Simulation summary

- wurtzite GaN (P63mc), +1.5% biaxial strain in the (0001) plane: r²SCAN+D3(BJ)-ATM effective mass of electrons 0.18 m0; vs measured: unstrained GaN (wurtzite, P63mc): electron mass = 0.2 m_e (at band edge)
- Sc2SeTe2, nanosheet, +2% uniaxial strain in its plane, at right angles to a shortest lattice vector: optB88-vdW (remark: doubtful) effective mass of electrons 0.57 m0
- InB3Al2N6 (P3m1): LDA effective mass of electrons 0.96 m0
- ordered Cd0.5Zn0.5S0.5Se0.5 (P3m1), +1.5% biaxial strain in the (0001) plane: TASK effective mass of electrons 0.20 m0
- SnO, sheet: PBEsol (remark: doubtful) effective mass of electrons 0.41 m0
- In3GaAl2N6 (P3m1), -3% uniaxial strain along [0001]: PBEsol effective mass of electrons 0.11 m0
- ordered W0.5Mo0.5Te2 (P-6m2): GLLB-SC effective mass of electrons 0.47 m0
- SrPbSn2O6 (Amm2), -1.5% uniaxial strain along [010]: PBE effective mass of electrons 0.51 m0
- BaMgHfZrO6 (Pmmm): PBE effective mass of electrons 0.39 m0
- monoclinic sodium hydroxide, +1% biaxial strain in the (001) plane: PBEsol effective mass of electrons 0.46 m0
- CaB2PtO6 (R-3): PW91 effective mass of electrons 2.84 m0
- hexagonal diamond (carbon): RPBE effective mass of electrons 0.39 m0; vs measured: C (diamond, Fd-3m): electron mass = 0.386 m_e (single crystal, conductivity, time-resolved cyclotron resonance)
- yttrium tantalate (YTaO4) (P-4m2): LDA (remark: doubtful) effective mass of electrons 0.63 m0
- Hf3Si3N8 (C2): PBEsol effective mass of electrons 0.62 m0
- Na2MoO4 (Fd-3m), +0.5% uniaxial strain along [001]: rev-vdW-DF2 (remark: doubtful) effective mass of electrons 4.45 m0
- Be3CS (P3m1): TPSS (remark: doubtful) effective mass of electrons 0.36 m0
- PbZnS2 (R-3m), -4.5% biaxial strain in the (0001) plane, other dimensions held: AM05 effective mass of electrons 0.16 m0
- BaSrTi2O6 (R3m), -1% biaxial strain in the (0001) plane: PBEsol+U effective mass of electrons 0.73 m0
- ordered Ge1.5Si1.5N4 (R-3m), +1.5% biaxial strain in the (0001) plane: RPBE effective mass of electrons 0.26 m0
- Na2ZnSnO4 (P-1): mBJ effective mass of electrons 0.47 m0
- ordered AlP0.5As0.5 (P3m1), +3% uniaxial strain along [0001], other dimensions held: PBE effective mass of electrons 0.34 m0
- KScSn2O6 (Pmm2), +1.5% biaxial strain in the (010) plane: GLLB-SC effective mass of electrons 0.37 m0
- Al3InP4 (P-43m): PBEsol effective mass of electrons 0.46 m0
- GeZrO4 (P21/m), -2% uniaxial strain along [010]: PBE (remark: doubtful) effective mass of electrons 1.23 m0